Simulation summary

## clean Ir(111) surface, Nb atom (bonded to 5 Cl, and to 3 Ir of the surface) of intact adsorbed NbCl5, at a coverage of 0.98/nm²
PBEsol ΔSCF on r²SCAN+rVV10 geometries results
remark: its lab check passed, but had no case like this; its calibration, in a metal, may not carry over; less sure for a transition metal in a compound
binding energy of the Nb 3d5/2 photoemission line (zero at the Fermi level, calibrated using one measured line): 204.55 eV